| crystal | symmetry | system | functional | magnetic moment per atom [Bohr magnetons per atom] |
|---|---|---|---|---|
| Fe4Ge | - | (110) surface slab, ca. 9 Å thick, outermost iron exchanged for cobalt | GGA-PBEsol | 1.6 |
| TiCoAl2(11-20) | R-3m | thickness t = 8.3 Å | WC | 0.4 |
| Pt7Ni2 | - | (11-20) surface slab, film thickness ~7 Å, {211}-oriented with respect to the parent cubic axes | r²SCAN | 0.5 |
| Ta5Fe(110) | P4/mmm | thickness t = 9.0 Å | AM05 | 0.1 |
| MnC2O6 | R-3 | two-dimensional crystal, 2 layers thick | HISS | 0.3 |
| Co3Zn(11-20) | R-3m | thickness t = 3.8 Å | HSE | 1.4 |
| Y2CuS2Te2O14 | P-1 | - | optPBE-vdW | 0.0 |
| Co3Ni5 | P2/m | - | rev-vdW-DF2 | 1.0 |